Formula & Symmetry & Method & Polaron-renormalized hole effective mass [m0] \\
\hline
calcium aluminum silicon nitride & P2$_{1}$ & r²SCAN & 3.9 \\
alpha-cristobalite GeO2 & P41212 & r²SCAN & 11 \\